First-principles data

optPBE-vdW gives Lu at the Mo position in wolframite-type nickel molybdate (space group P2/c, No. 13) (on 1 of 8 sublattice sites) (remark: not the ground state; doubtful: it includes the strain energy of another functional's geometry) a substitutional energy of -0.31 eV.

DFT (r2SCAN) gives Rh at the Pt position in orthorhombic platinum silicide (doped with 25% rhodium) a lattice constant a of 5.510 Å, a b-axis length of 3.557 Å, a c-axis lattice parameter of 5.998 Å, an average bond length at the dopant site (10 nearest neighbors) of 2.632 Å and a change in average atomic volume of -2.553 %.

DFT (PBEsol) predicts that the (11-20) surface of AuAg (space group P-6m2) (5.7 Å film) has a vacuum work function of 4.67 eV.

r2SCAN+D3(BJ) predicts that a nanosheet of rhombohedral La₂GeI₂ (space group R3̄m, No. 166) (3 monolayers) has an E_vac − E_CBM of 4.42 eV.

hybrid DFT (HSE06) predicts that the (101) surface of Cs2SeF4Cl2 (space group I4/m) (5.8 Å film) has a calculated minimum direct band gap of 4.117 eV.

rVV10 gives a neutral S vacancy (site 4 of 4) in Sn4S4Se3Te (space group Pm) (24-atom cell) a density of states within about 0.4 eV of the Fermi energy of 0.211 states/eV per atom.

DFT (r2SCAN) gives a neutral Pt monovacancy in tetragonal Zr₂PtGe₂ (space group P4/mbm, No. 127) (30-atom supercell, referenced to the pure elements) a formation energy E_f of 2.48 eV.

PET-MAD-S 1.6 (machine-learned potential) gives HfTiV3Mo2 (space group C2/m) a Voigt–Reuss–Hill shear modulus of 30.33 GPa, an E_VRH of 85.31 GPa, a max. Γ phonon freq. (computed cell) of 255.9 cm⁻¹, a formation energy referenced to the R3̄m phases of Ti₂V₃Mo₂ and Hf₂V₃Mo₂ of 5.801 meV/atom, a VRH Poisson's ratio of 0.406 and an aggregate compressional wave velocity VP of 4.713 km/s.

optB88-vdW predicts that tetragonal Ir₂AuSi₂ (101) (space group I4/mmm, No. 139) (d_slab = 3.5 Å) has a vacuum work function of 4.42 eV.

r2SCAN+rVV10 gives tetragonal KNa₂CrO₄ (100) (space group I4̄2m, No. 121) (d_slab = 11.5 Å) an E_vac − E_CBM of 3.80 eV.

DFT (PBEsol) predicts that tetragonal Sr₂Au₃Al₄Sb (space group P4̄m2, No. 115) has a density of states within about 0.4 eV of the Fermi energy of 0.422 states/eV per atom.

DFT-LDA predicts that tetragonal Ag₈Sn (001) (space group I4/mmm, No. 139) (d_slab = 6.1 Å) has a calculated band gap of 0.00 eV.

PET-OMat-S (machine-learned potential) gives Zn at the Sn position (site 3 of 3) in trigonal Au₅InSn₆ (space group P3̄m1, No. 164) (on 1 of 18 sublattice sites) a substitutional energy of 0.18 eV.

MACE-MPA-0 (machine-learned potential) predicts that monoclinic Ti₈Ir₂Ga (space group C2/m, No. 12) has a lowest optical phonon frequency at Γ (imaginary shown as negative) of 83.17 cm⁻¹.

EAM (force field) gives rhombohedral Ag₂Cu₅ (space group R3̄m, No. 166) (remark: without LO-TO splitting) a maximum zone-center phonon frequency (no LO-TO splitting) of 258 cm⁻¹.

HSE12s predicts that orthorhombic Sc₃Rh (010) (space group Pnma, No. 62) (d_slab = 4.2 Å) has a calculated band gap of 0.00 eV. Experiment gives bulk Sc3Rh (phase not stated) a band gap of 0 eV (a metal, no gap).

DFT-LDA gives W at the Ti position (next to 4 Co, 4 Ru and 6 Ti) in tetragonal Ti₃RuCoCu (space group P4mm, No. 99) (on 1 of 12 sublattice sites) a density of states within about 0.4 eV of the Fermi energy of 0.958 states/eV per atom.

DFT (PBEsol) predicts that monoclinic In₂Al₃N₅ (space group C2, No. 5) has a calculated band gap of 1.76 eV.

SevenNet-0 (machine-learned potential) gives S at the Te position (next to 1 Ag and 3 Ga) in rhombohedral AgGaTe₂ (silver gallium telluride) (space group R3m, No. 160) (on 1 of 14 sublattice sites) a substitutional energy of -0.15 eV.

PET-OMat-S+D3(BJ) (machine-learned potential) predicts that the (110) surface of zinc-blende InP (space group F-43m) (14.5 Å film) has a surface energy per unit area of 0.81 J/m². Experimentally, it has a surface energy of 0.86 J/m² ((110) face, fracture surface energy).

r2SCAN+rVV10 predicts that tetragonal RhPt₂CuNi₄ (space group I4/mmm, No. 139) has a density of states within about 0.4 eV of the Fermi energy of 1.071 states/eV per atom, a degree of spin polarisation around EF of -47.99 %, a largest atomic spin magnetic moment of 0.837 μ_B and a formation energy referenced to the I4/mmm phases of RhPt₂Cu₅ and RhPt₂Ni₅ of 6.923 meV/atom.

hybrid DFT (HSE06) gives trigonal Zr₃RuRh₂ (space group P3̄m1, No. 164) a calculated band gap of 0.00 eV.

DFT (PBEsol) predicts that orthorhombic Fe₄Pd₂Pt₃ (space group Fmm2, No. 42) has a heat of formation of -0.09 eV per atom.

HSE03 gives monoclinic Nb₂Sn₂Te₅SSe₂ (space group Cm, No. 8) (remark: doubtful: it includes the strain energy of another functional's geometry) a formation energy referenced to the Pm phases of NbSnS₃Se and NbSnTe₃Se of 8.234 meV/atom.